optB86b-vdW run on ZnGa4As4S(11-20) (R3m), 7.9 Å film (remark: doubtful: it includes the strain energy of another functional's geometry) finished: γ_surf = 0.71 J/m²
DFT-PBEsol run on Y4CSn2 (I4/mmm) finished: computed HOMO-LUMO energy gap ΔE_HL = 0.000 eV
hybrid DFT (HSE06) run on Pt4Pd5Zn(110) (Pmmm), 4.5 Å film finished: work function = 5.36 eV
DFT (r2SCAN) run on Ni3ZnSi2 (P6/mmm), neutral Zn-on-Si antisite, 36-atom cell, from the pure elements finished: energy of formation = 0.99 eV
DFT-PBEsol run on ordered Mg0.5Cd0.5S0.75Se0.25 (P4/mmm) finished: formation energy per atom = -0.94 eV per atom
PET-MAD-S 1.6 (machine-learned potential) run on ordered GaP0.25As0.5Sb0.25 (P-4m2) finished: V/N = 23.6 Å^3/atom
hybrid DFT (HSE06) run on MgHN(110) (Ama2), 5.3 Å film finished: conduction band minimum below the vacuum level = 2.26 eV
DFT-PBEsol run on fcc Co finished: unit cell dimension a = 3.464 angstrom, ρ = 9.418 g cm⁻³, ⟨d_NN⟩ = 2.449 angstrom, separation of the closest pair of atoms = 2.449 angstrom [observed: a = 3.554 Å (fcc, powder, in Co-W compact annealed at 800 C, X-ray diffraction), density 8.8 g/cm³ (fcc, 298 K)]